Calculated properties

When Si_C–F_i in 4H-silicon carbide (space group P6_3mc, hexagonal) (at the k site of the C sublattice, magnetization 1 μB (charge state +2) and 0 μB (charge state +1), metastable geometry in charge state +2) is calculated with HSE06 + one-dimensional multiphonon theory (remark: one charge is never the lowest (negative U); such values missed their lab check badly, and real capture can be far faster), the direct non-radiative multiphonon capture cross-section for holes at 300 K, defect initially in charge state +1 is 1e-17 cm², the direct non-radiative multiphonon capture cross-section for holes at 150 K, defect initially in charge state +1 is 1.3e-18 cm², the direct non-radiative multiphonon capture cross-section for holes at 450 K, defect initially in charge state +1 is 2.7e-17 cm², the nonradiative hole capture coefficient at 300 K, direct multiphonon emission, for a centre initially in charge state +1 is 9.3e-11 cm³/s and the E_a(σ_p) near 300 K, q = +1 before capture is 0.07 eV.